* tetragonal ZnIrSbO6 in P42nm, at 600 K: r2SCAN a-axis κph within one 100 nm crystallite 5.5 W/m·K, κL along b in a single 100 nm grain 5.5 W/m·K, κL along c in a single 100 nm grain 6.0 W/m·K
* trigonal CoSb2O6 in P-31m, at 600 K: r2SCAN+U a-axis κph within one 100 nm crystallite 4.6 W/m·K, κL along b in a single 100 nm grain 4.6 W/m·K, κL along c in a single 100 nm grain 3.5 W/m·K
* orthorhombic TiOCl in Pmmn, at 600 K: r2SCAN+U+rVV10 a-axis κph within one 100 nm crystallite 4.4 W/m·K, κL along b in a single 100 nm grain 6.5 W/m·K, κL along c in a single 100 nm grain 0.51 W/m·K
* orthorhombic Sr2GeO4 in Fddd, at 300 K: r2SCAN a-axis κph within one 100 nm crystallite 3.3 W/m·K, κL along b in a single 100 nm grain 3.8 W/m·K, κL along c in a single 100 nm grain 3.5 W/m·K
* hexagonal Gd3CuSiS7 in P63, at 600 K: r2SCAN a-axis κph within one 100 nm crystallite 0.88 W/m·K, κL along b in a single 100 nm grain 0.88 W/m·K, κL along c in a single 100 nm grain 1.1 W/m·K
* tetragonal PrOBr in P4/nmm, at 600 K: r2SCAN+rVV10 a-axis κph within one 100 nm crystallite 3.2 W/m·K, κL along b in a single 100 nm grain 3.2 W/m·K, κL along c in a single 100 nm grain 0.91 W/m·K
* trigonal AlSiCN in P3m1, at 600 K: r2SCAN a-axis κph within one 100 nm crystallite 59 W/m·K, κL along b in a single 100 nm grain 59 W/m·K, κL along c in a single 100 nm grain 38 W/m·K
* InSiTe in R-3m, at 600 K: r2SCAN+rVV10 a-axis κph within one 100 nm crystallite 5.9 W/m·K, κL along b in a single 100 nm grain 5.9 W/m·K, κL along c in a single 100 nm grain 0.59 W/m·K
* orthorhombic MgSiO3 in Pbcn, at 300 K: r2SCAN a-axis κph within one 100 nm crystallite 2.8 W/m·K, κL along b in a single 100 nm grain 3.0 W/m·K, κL along c in a single 100 nm grain 7.1 W/m·K
* monoclinic Sr2CaAl2P4 in C2/m, at 300 K: r2SCAN a-axis κph within one 100 nm crystallite 2.3 W/m·K, κL along b in a single 100 nm grain 4.5 W/m·K, κL along c in a single 100 nm grain 1.7 W/m·K
* rhombohedral Lu2O3 in R-3c, at 600 K: r2SCAN a-axis κph within one 100 nm crystallite 4.3 W/m·K, κL along b in a single 100 nm grain 4.3 W/m·K, κL along c in a single 100 nm grain 3.9 W/m·K
* monoclinic FeAsO4, at 600 K: r2SCAN+U a-axis κph within one 100 nm crystallite 2.0 W/m·K, κL along b in a single 100 nm grain 1.8 W/m·K, κL along c in a single 100 nm grain 2.5 W/m·K
* monoclinic Y4C7 in P21/c, at 300 K: r2SCAN a-axis κph within one 100 nm crystallite 5.6 W/m·K, κL along b in a single 100 nm grain 3.4 W/m·K, κL along c in a single 100 nm grain 3.5 W/m·K
* rhombohedral Sr6CdHf(BO3)6 in R-3, at 300 K: r2SCAN a-axis κph within one 100 nm crystallite 1.2 W/m·K, κL along b in a single 100 nm grain 1.2 W/m·K, κL along c in a single 100 nm grain 1.5 W/m·K
* trigonal TiSnNbO6 in P-31c, at 300 K: r2SCAN+U (remark: metallic, and in good metals electrons carry most of the heat; the lattice part leaves out scattering by electrons, so may be too high) a-axis κph within one 100 nm crystallite 4.2 W/m·K, κL along b in a single 100 nm grain 4.2 W/m·K, κL along c in a single 100 nm grain 3.0 W/m·K
* rhombohedral CaZn2TeO6 in R3, at 300 K: r2SCAN a-axis κph within one 100 nm crystallite 1.9 W/m·K, κL along b in a single 100 nm grain 1.9 W/m·K, κL along c in a single 100 nm grain 1.5 W/m·K